We ran DFT (PBEsol) on MgAu2ZnAl in P3m1, trigonal and found that its bulk modulus is 101 GPa. We ran DFT (PBEsol) on MgCd3Se2Te2 in Cmm2, orthorhombic and found that its bulk modulus is 45 GPa. When BaAu2SiSe4 in I222, orthorhombic is calculated with DFT (PBEsol), the bulk modulus is 33 GPa. We ran DFT (PBEsol) on GaAl2As2Sb in Cm and found that its bulk modulus is 64 GPa.